Crystal, Symmetry, System, Method, Remark, Result
orthorhombic ScCu, Cmcm, "(010) face, 19.8 Å thick", PBE, -, DOS within ~0.2 eV of EF 0.900 states/eV per atom
rhombohedral Cs6OBrCl3, R-3c, -, PBEsol, -, ΔHf -1.8 eV atom⁻¹
trigonal ordered Mg0.25Cd0.25Zn0.5O, P3m1, "neutral O vacancy (next to 3 Mg and 1 Zn), calculated in a cell of 32 atoms", HSE06@PBE, -, calculated max. energy gap near EF 1.118 eV; calculated highest occupied to lowest unoccupied eigenvalue gap 1.118 eV
Ti2CSn MAX phase, -, "substitutional B on the C site, (0001) biaxial strain ε∥ = +1.6% (ordered-cell indexing), 25% B", revPBE, -, DOS within ~0.4 eV of EF 0.448 states/eV per atom
SnSi6Ge7, C2, -, LDA, doubtful: it includes the strain energy of another functional's geometry, ΔHf 0.0 eV atom⁻¹
CaGeSi, R3m, "(11-20) surface, 9.8 Å film", PBE, -, VBM depth below vacuum 3.2 eV
r-BN, -, "nanosheet, layer count 2", LDA, doubtful, VBM depth below vacuum 6.1 eV
rhombohedral Bi, R-3m, "(11-20) face, 4.6 Å thick", PBE, -, average nearest-neighbor distance ⟨dNN⟩ 3.071 angstrom; extent of the slab's atomic coordinates along the surface normal 1.923 angstrom; shortest nearest-neighbor distance 3.071 angstrom